DFT results

With vdW-DF-C09, we obtain for V substituting for W in NbWSSe3 (space group P3m1) (1 in 4) (remark: doubtful) a DOS near E$_F$ (about ±0.4 eV) of 0.498 states/eV per atom.